DFT results

Within G0W0 with the Bethe-Salpeter equation (from r2SCAN), BaSb$_2$B$_2$O$_7$ (space group R32, #155) is found to have a lowest zero-momentum exciton energy E$_X$ (G0W0/BSE) of 4.42 eV and a calculated electron–hole binding energy counted in the optical gap E$_{opt}$ of 0.61 eV.